At the r²SCAN + one-dimensional multiphonon theory with HSE06 coupling level, Be on Ga's site in wurtzite GaN (P63mc) (net spin 1 μB at charge 0 and 0 μB at charge -1) (remark: one charge would lose its carrier to a band; this level is far from its measurements; such values missed their lab check badly, and real capture can be far faster) shows a direct multiphonon capture cross-section at 300 K (electron capture at charge 0) of 7.5e-24 cm².